First-principles data

* cubic perovskite BaZrO3, +1.5% biaxial strain in the (001) plane, other dimensions held: rigid-ion Morse (force field) E(ε) − E(0) 8.929 meV per atom, average of the two in-plane principal stresses (tension taken as positive) 6.162 GPa
* CdMgCl4, sheet, +1.6% biaxial strain in its plane: GGA-PBE E(ε) − E(0) 1.848 meV per atom, mean in-plane stress (σxx + σyy)/2 (negative in compression) 0.654 N/m
* Mg2SiGeO6 (space group Cm, no. 8), +2.25% shear strain between [010] and [100]: PET-MAD-S 1.6 (machine-learned potential) E(ε) − E(0) 0.208 meV per atom, shear stress τ 0.312 GPa
* zinc-blende GaN (space group F-43m, no. 216), +2.4% biaxial strain in the (001) plane, other dimensions held: MACE-MPA-0 (machine-learned potential) E(ε) − E(0) 14.02 meV per atom, average of the two in-plane principal stresses (tension taken as positive) 7.720 GPa
* Ti2PdNiSi4 (space group Pm, no. 6), +2.4% uniaxial strain along [001]: PET-OMat-S (machine-learned potential) E(ε) − E(0) 1.986 meV per atom, uniaxial stress (+ tensile, − compressive) 1.615 GPa
* BiTeCl (space group P6_3mc, no. 186), +2% biaxial strain in the (0001) plane, other dimensions held: revPBE+D3(BJ) E(ε) − E(0) 5.940 meV per atom, average of the two in-plane principal stresses (tension taken as positive) 1.445 GPa
* Na2Be2O3 (space group P2_1/c, no. 14), +1.12% shear strain between [001] and [010]: CHGNet 0.3.0 (machine-learned potential) E(ε) − E(0) 0.260 meV per atom, shear stress τ 0.802 GPa
* SnGeSb4Te8 (space group C2/m, no. 12), -1% biaxial strain in the (100) plane: rev-vdW-DF2 E(ε) − E(0) 1.422 meV per atom, average of the two in-plane principal stresses (tension taken as positive) -0.714 GPa
* CuAu-type In0.5Ga0.5As, +0.75% biaxial strain in the (001) plane: r2SCAN meta-GGA E(ε) − E(0) 0.828 meV per atom, average of the two in-plane principal stresses (tension taken as positive) 0.717 GPa
* Na2SO (space group P31m, no. 157), +1% biaxial strain in the (0001) plane: GGA-PBE E(ε) − E(0) 0.597 meV per atom, average of the two in-plane principal stresses (tension taken as positive) 0.636 GPa
* GeSb2Te4 (space group R-3m, no. 166), +1% uniaxial strain along [1-100]: GGA-PBEsol E(ε) − E(0) 0.271 meV per atom, uniaxial stress (+ tensile, − compressive) 0.276 GPa
* K2BaSnO4 (space group C2/m, no. 12), +1.2% biaxial strain in the (100) plane: SevenNet-l3i5+D3(BJ) (machine-learned potential) E(ε) − E(0) 2.302 meV per atom, average of the two in-plane principal stresses (tension taken as positive) 1.736 GPa
* orthorhombic BaTiO3, -3% biaxial strain in the (001) plane: optB88-vdW E(ε) − E(0) 27.75 meV per atom, average of the two in-plane principal stresses (tension taken as positive) -11.46 GPa
* Ba2Zn3As2O2 (space group I4/mmm, no. 139), -3% biaxial strain in the (100) plane: GGA-PBEsol (remark: doubtful) E(ε) − E(0) 14.42 meV per atom
* CoB (space group Pnma, no. 62), -2.25% biaxial strain in the (001) plane, other dimensions held: GGA-PBEsol E(ε) − E(0) 18.77 meV per atom, average of the two in-plane principal stresses (tension taken as positive) -18.72 GPa
* C16 Zr2Ni (space group I4/mcm, no. 140), +3% biaxial strain in the (001) plane: PET-OMAD-S (machine-learned potential) E(ε) − E(0) 16.86 meV per atom, average of the two in-plane principal stresses (tension taken as positive) 5.019 GPa